Simulation summary

Calculations on the reaction O-H* + Ru(tmm)(CO)3 → O-Ru(CO)3(tmm·H)* (Ru(tmm)(CO)3 = tricarbonyl(trimethylenemethane)ruthenium) at a full inhibitor layer of HCOOH (bound by HCOOH + OH* → CHO2* + H2O; 1.4 per nm²), less one molecule per cell, on methylated a-SiO2 slab modeling SiOCH, bearing 2.8 Si-CH3 groups and 1.4 OH groups per nm² (lateral cell area: 1.45 nm²) with r²SCAN+rVV10 (remark: one patch of a glass that a learned potential made; the slab may have a lower form) yield a QTAIM charge of the reacting O atom at the transition state of -1.44 e, a QTAIM charge of the reacting H atom at the transition state of 0.51 e, a QTAIM charge of the reacting Ru atom at the transition state of 0.99 e and a QTAIM charge of the reacting C atom at the transition state of -0.18 e.